{"formula": "rutile TiO₂/GeO₂ (100) superlattice", "case": "2 and 2 cation planes in turn, stress-free, space group Pmn21, the ideal rutile cell's axes", "xc": "PBEsol on r2SCAN+rVV10 geometries", "remark": "not checked against measurements", "site-averaged aa component of the O Born effective charge tensor [e]": -2.46, "mean Born effective charge Z*_bb of O [e]": -2.48, "mean Z*_cc(O) [e]": -3.03}
{"formula": "pristine Si(001)(2×1)", "case": "band of the rock of SiH2 bonded to Si (mixed with the wag of SiH2 bonded to Si; one mode per cell) at the reacting site after the step Si2H6(g) → Si2H5* + H* (at the two atoms of one dimer (bare Si and bare Si)), 2.4 nm² cell", "xc": "rev-vdW-DF2", "remark": "not checked against measurements; the product may have lower forms", "integrated IR absorption intensity per cell, polarised along the surface normal [km/mol]": 14}
{"formula": "hydroxylated α-Al2O3(0001), with 15.3 bridging OH per nm²", "case": "band of the antisymmetric C-H stretch of CH3 bonded to Si (6 modes per cell) at the reacting site after the step O-H* + SiMe3(NMe2) → O-SiMe3* + HNMe2, 1.4 nm² cell", "xc": "r2SCAN+rVV10", "remark": "such values missed their lab check in r2SCAN+rVV10; the product may have lower forms", "intensity-weighted average harmonic wavenumber [1/cm]": 3087, "anharmonic wavenumber estimated from a Morse potential [1/cm]": 2958, "harmonic wavenumber ν̃ of the deuterated analogue (D instead of H) [1/cm]": 2283}
{"formula": "polar o-Hf₀.₅Zr₀.₅O₂ with 3.12% of the cations replaced by Ca and 1.56% of the O sites left vacant as compensation", "case": "(111) film at -1% biaxial strain, one quasi-random Zr16Hf15CaO63 cell, uniform polarization reversal through the tetragonal structure", "xc": "r²SCAN", "remark": "the same calculation in r2SCAN+rVV10 missed its lab check; real films switch at far lower fields", "intrinsic coercive field from the maximum slope of the switching path, forward [MV/cm]": 12.1, "intrinsic switching field from the maximum slope of the energy path, backward [MV/cm]": 11.5}
{"formula": "ion-pair production in the gas phase (e + YCl₃(OH₂) → YCl₂(OH₂)⁺ + Cl⁻ + e)", "xc": "CCSD(T)//ωB97X-D3(BJ)", "remark": "not checked against measurements", "thermochemical threshold at 0 K [eV]": 7.78}
{"formula": "antiphase boundary on (0 0 1) with displacement vector 1/2[1 0 0] in fluorite NiSi2", "xc": "PBEsol + Landauer transport", "remark": "the same calculation in r2SCAN missed its lab check on pure metals' clean boundaries", "specific resistance [fΩ m²]": 0.610, "mean probability of electron backscattering at the interface [%]": 24.9, "Landauer conductance per unit cross-sectional area [×10¹⁵ S/m²]": 0.4082}
{"formula": "polar o-Hf₀.₅Zr₀.₅O₂ with 9.38% of the cations replaced by Mg and 4.69% of the O sites left vacant as compensation", "case": "stress-free, one quasi-random Zr15Hf14Mg3O61 cell", "xc": "r2SCAN+rVV10", "mean Mg charge state from Bader partitioning, positive for electron loss [e]": 1.76, "mean Hf charge state from Bader partitioning, positive for electron loss [e]": 2.71, "mean Zr charge state from Bader partitioning, positive for electron loss [e]": 2.69, "mean O charge state from Bader partitioning, positive for electron loss [e]": -1.37}
{"formula": "monoclinic (P21/c) HfO2 with Mg on 6.25% of the cation sites and compensating vacancies on 3.12% of the O sites", "case": "stress-free, one quasi-random Hf30Mg2O62 cell", "xc": "HSE06 on r2SCAN+rVV10 geometries", "remark": "not checked against measurements", "calculated band-gap energy (counting any defect levels) [eV]": 5.3}
{"formula": "(0001) face of beta-Si₃N₄ carrying 6.0 NH₂ sites and 6.0 NH sites per nm²", "case": "band of the twist of CH2 bonded to C and N (3 modes per cell) at the reacting site after the step N-H* + Hf(NEtMe)4 → N-Hf(NEtMe)3* + HNEtMe, 1.5 nm² cell", "xc": "PBEsol", "remark": "not checked against measurements; the product may have lower forms", "integrated IR absorption intensity per cell, polarised along the surface normal [km/mol]": 2.8}
{"formula": "polar orthorhombic (Pca21) Hf0.5Zr0.5O2 with Y on 6.25% of the cation sites and Ta on 6.25% of the cation sites", "case": "stress-free, one quasi-random Hf14Zr14Y2Ta2O64 cell, lowest unconstrained path found for polarization reversal in 32 formula units", "xc": "LDA", "remark": "not checked against measurements", "ferroelectric switching barrier [meV per formula unit]": 42.6}
{"formula": "gas-phase reaction Mo(C6H6)(CO)3 → Mo(CO)3 + C6H6", "xc": "r2SCAN-D4//PBE0-D3(BJ)", "remark": "not checked against measurements", "BDE at 298 K [kJ mol⁻¹]": 243.7}
{"formula": "amorphous InZnO_x (In/Zn = 1/1)", "case": "In atom (bonded to 4 O and 1 H; to 5 O without the defect; 2.17 Å from the defect) at an O vacancy holding one H (charge +1; as H on metal; the missing O was bonded to 4 In; nearest metals In at 2.1 Å, In at 2.2 Å, In at 2.8 Å, Zn at 3.2 Å and In at 3.2 Å)", "xc": "HSE06 on r2SCAN geometries", "remark": "such values missed their lab check, which had only other elements; a learned potential made the glass; includes a lasting rearrangement of the glass; the sign means little, as η is near 1", "quadrupole coupling constant C_Q of ¹¹⁵In [MHz]": 213}
{"formula": "interstitial Mo in amorphous W₂N", "case": "relaxed from the largest voids, mean over sites", "xc": "r²SCAN", "remark": "this method missed its lab check; a learned potential made the glass; the glass settled further at some sites; some hops end in hardly any well; single hops understate the barrier to diffusion", "lowest single-hop migration barrier [eV]": 1.17, "saddle-point solution energy of the lowest-barrier hop vs. bulk Mo [eV]": 1.79}
{"formula": "one Bi atom adsorbed on suspended graphene with an SW(55-77) defect", "xc": "RPBE on r2SCAN+rVV10 geometries", "remark": "not checked against measurements", "penetration barrier through the sheet from the landing site [eV]": 8.28}
{"formula": "Ru(acac)3* on Ru(0001) with 15.7 Si* per nm²", "case": "1.59 nm² cell, acac: acetylacetonate", "xc": "RPBE//rev-vdW-DF2", "remark": "the same calculation in rev-vdW-DF2 missed its lab check on clean surfaces; the search may have missed a lower arrangement of the layer; it binds differently on the clean surface", "change in adsorbate binding energy from the clean surface (positive = weakened, negative = strengthened) [eV]": -0.44}
{"formula": "trisilylamine adsorbed on bare β-Ga2O3(010)", "case": "coverage 0.73 per nm², reacted: split into Si3NH8 (on Ga and O) and H (on Ga), 1 Si-H bond opened", "xc": "rev-vdW-DF2//r2SCAN+rVV10", "remark": "not checked against measurements; the surface is metastable, as it has a lower form; other products may be lower", "reactive adsorption energy from the gas (negative if exothermic) [eV]": -3.22}
{"formula": "splitting of chemisorbed CCN into adsorbed C2 and a nitrogen adatom on Si-terminated MoSi₂(112) with the tetragonal structure", "xc": "optB88-vdW//rev-vdW-DF2", "remark": "not checked against measurements; the surface itself rearranges", "reaction energy E_rxn, non-interacting separate adsorbates [eV]": 0.30}
{"formula": "non-crystalline In–Ga–Zn oxide with [In]:[Ga]:[Zn] = 3:1:2", "case": "O atom (bonded to 2 In, 1 Ga and 1 Zn; 2.27 Å from the defect) at interstitial H (charge +1; as a hydroxyl; nearest metals Zn at 2.5 Å, Ga at 2.5 Å, In at 2.6 Å, In at 2.8 Å and In at 2.9 Å)", "xc": "HSE06 on r2SCAN geometries", "remark": "such values missed their lab check; a learned potential made the glass", "electric quadrupole coupling constant C_Q of the O-17 nucleus [MHz]": 4.34}
{"formula": "wurtzite GaN with 16.7% Lu on the cation sublattice", "case": "(0001) film at +3% biaxial strain, one quasi-random Ga40Lu8N48 cell", "xc": "LDA", "remark": "not checked against measurements", "a [Å]": 3.335, "c-axis lattice parameter [Å]": 5.065}
{"formula": "intermediate minimum on the potential energy surface for the gas-phase ligand exchange CuCl + Al(C₂H₅)₃ → Cu(C₂H₅) + Al(C₂H₅)₂Cl", "case": "singlet, with both the old and the new bonds", "xc": "ωB97X-D3(BJ)", "entropy minus the summed entropies of the isolated reactants, all at 1 bar and 298 K [J/(mol K)]": -163.1, "internuclear distance R(Cu–Al) of the additional bond between the two reactant fragments [Å]": 2.36, "Mayer bond order for the additional inter-reactant Cu-Al bond": 0.24, "sum of Hirshfeld atomic charges Σq over the fragment from reactant 1 [e]": 0.16}
{"formula": "gas-phase dissociative ionization e⁻ + GeCl3(SMe) → GeCl2(SMe)⁺ + Cl + 2 e⁻", "xc": "r2SCAN-D4//ωB97X-D3(BJ)", "remark": "not checked against measurements", "thermochemical threshold at 0 K [eV]": 11.39}
{"formula": "tungsten", "sg": "#229", "case": "interstitial C (Cᵢ) diffusion, at the highest saddle for diffusion in three dimensions, C next to 4 W", "xc": "r²SCAN", "remark": "rough, from a coarse k-mesh", "relaxation volume [Å³]": 9.5}
{"formula": "freestanding (101)-oriented ZrO₂ thin film 8 cation layers thick, cut from the ferroelectric orthorhombic Pca2_1 phase", "case": "polar axis c, at -3% biaxial strain, with 1 × (OH⁻ added on the positive face and H⁺ added on the negative face) per 35 Å² cell", "xc": "r2SCAN+rVV10", "remark": "not checked against measurements; sensitive to the arrangement of H; the k-mesh can miss a band edge", "electron affinity from the bulk CBM at the positive polar surface [eV]": 1.94, "bulk-referenced electron affinity (negative polarization face) [eV]": 2.01}
{"formula": "single Ta atom on freestanding 1H-MoTe₂ monolayer with one Te vacancy in the top Te layer", "case": "where it lands from above, in a periodic sheet of 62 atoms", "xc": "r2SCAN+rVV10", "highest occupied eigenvalue aligned to the electrostatic vacuum potential on the atom's side [eV]": -4.40, "energy of the lowest unoccupied state referenced to the atom-side vacuum level [eV]": -3.83}
{"formula": "HfO₂ with an amorphous structure", "case": "one H2 molecule, at one cell's lowest site, centred 2.1 Å from the nearest atom of the undisturbed glass, closest contact H to O 1.97 Å", "xc": "r2SCAN on r2SCAN+rVV10 geometries", "remark": "not checked against measurements; a learned potential made the glass; for the intact gas, which may also react with the glass", "energy of solution from the gas phase (negative if energetically favourable) [eV]": 0.51}
{"formula": "solid Sn(C8H4F13S)4 (C8H4F13S has SMILES FC(F)(F)C(F)(F)C(F)(F)C(F)(F)C(F)(F)C(F)(F)CC[S-])", "case": "molecular crystal, space group C2/c, 2 formula units per primitive cell", "xc": "r2SCAN+rVV10//rev-vdW-DF2", "remark": "the same calculation in rev-vdW-DF2 missed its lab check on differences between like compounds", "ΔE_sub (static, no vibrations) [kJ mol⁻¹]": 298.6, "latent heat of sublimation at 298 K, estimated by subtracting 2RT from the static energy [kJ mol⁻¹]": 293.6}
{"formula": "ligand detachment step on Al₃Ta(110) with Al termination (Ta(CH₃C(CH₂)CH₃)Br₄* → TaBr₄* + CH₃C(CH₂)CH₃*)", "xc": "optB88-vdW//rev-vdW-DF2", "remark": "the same calculation in rev-vdW-DF2 missed its lab check", "intrinsic activation energy of the surface step, from the adsorbed reactant [eV]": 0.38}
{"formula": "Al-doped m-HfO₂ (P21/c), 12.5 cat% Al, with 3.12% compensating O vacancies", "case": "clamped to the polar phase's (001) plane at 0% biaxial strain, in its own lowest orientation, one quasi-random Hf28Al4O62 cell", "xc": "r²SCAN", "remark": "not checked against measurements", "minimum pseudocubic lattice parameter [Å]": 4.982, "b_pc (a_pc ≤ b_pc ≤ c_pc) [Å]": 5.195, "long-axis lattice parameter of the pseudocubic cell [Å]": 5.278}
{"formula": "elementary step AlClI* → AlCl* + I* at the Al/Rh-terminated (110) surface of RhAl", "xc": "RPBE//rev-vdW-DF2", "remark": "this method puts whole depositions too far uphill; a pose with a barely broken bond is lower", "reaction energy E_rxn, non-interacting separate adsorbates [eV]": -0.58}
{"formula": "gas-phase negative ion formation via e⁻ + NbH₄ → NbH₃⁻ + H", "xc": "CCSD(T)//ωB97X-D3(BJ)", "remark": "not checked against measurements", "thermochemical threshold at 0 K [eV]": 1.40}
{"formula": "V_O near the interface of m-HfO₂ (001) over amorphous SiO₂", "case": "0.6 Å into the amorphous SiO2 from interface 2, at a site bonded to 1 Hf + 1 Si", "xc": "HSE06", "remark": "one site in one model; this method missed its lab check", "effective Hubbard correlation energy U of the defect at charge 0 [eV]": 2.18, "effective Hubbard correlation energy U of the defect at charge -1 [eV]": 0.53}
{"formula": "amorphous In-Ga oxide (In:Ga = 1:2)", "case": "O atom (bonded to 1 In and 2 Ga at 1.81 to 2.13 Å) (the higher in coupling of 2 such), defect-free, quenched sample 1", "xc": "HSE06 on r2SCAN geometries", "remark": "such values missed their lab check; a learned potential made the glass", "electric quadrupole coupling constant C_Q of the O-17 nucleus [MHz]": 4.83}